Task: estimate the PBE+SOC result for AsNbTe$_4$ (space group Cmmm, No. 65) (at 0.5 GPa) (remark: doubtful).
Answer: DOS near E$_F$ (about ±0.2 eV) 0.483 states/eV per atom

Task: estimate the PBEsol result for TaW$_2$MoP$_4$ (space group Cm, No. 8) (-0.8% (001) biaxial strain).
Answer: DOS near E$_F$ (about ±0.2 eV) 0.419 states/eV per atom, E(ε) − E(0) 3.064 meV/atom and average in-plane stress (σ$_{xx}$ + σ$_{yy}$)/2 (tensile > 0) -4.192 GPa

Task: estimate the PBE result for LaBiAl$_2$O$_6$ (space group I$\bar{4}$2m, No. 121) (+0.75% (001) biaxial strain).
Answer: unit cell dimension a 5.411 Å, unit-cell parameter c 7.635 Å, mass density 7.397 g/cm³, mean NN distance 2.038 Å, shortest Bi nearest-neighbour distance 2.475 Å and distance from bismuth to the furthest atom in its first coordination sphere 2.945 Å

Q: What does PBEsol give for MgCdSn$_2$O$_6$ (space group R3, No. 146)?
A: The minimum optical phonon frequency ω$_{min}$ at the Γ point (imaginary modes negative) is 118.0 cm-1, the average ε$_∞$ is 4.372 and the orientationally averaged refractive index in the long-wavelength limit is 2.091.

Q: What does PBEsol give for Pt6Ge2Si (space group P-6)?
A: The mass density is 16.57 g/cm³, the mean NN distance is 2.464 Å, the unit cell dimension a is 6.662 Å, the unit-cell parameter c is 3.504 Å and the average distance from the Pt site to its first coordination shell is 2.706 Å.

Task: estimate the PBE+D3(BJ) result for Bi$_2$Te$_3$ (space group R$\bar{3}$m, No. 166) (remark: doubtful: the gap is so narrow that the bands may be inverted).
Answer: effective mass of electrons 0.08 m_e
When it is measured, the electron mass is 0.58 m_e (tetradymite, density-of-states).

Q: What does PBE give for CaRuO$_2$S (space group P4/mmm, No. 123)?
A: The mass density is 4.513 g/cm³, the mean NN distance is 2.213 Å, the unit cell dimension a is 3.874 Å, the unit-cell parameter c is 5.032 Å and the Ca-site bond length averaged over the 4 nearest neighbours is 2.739 Å.

Task: estimate the PBEsol result for Pb$_3$ZrTi$_2$O$_9$ (space group Cmmm, No. 65).
Answer: unit cell dimension a 5.643 Å, b lattice parameter 16.92 Å, unit-cell parameter c 4.016 Å, mass density 8.251 g/cm³ and mean NN distance 2.088 Å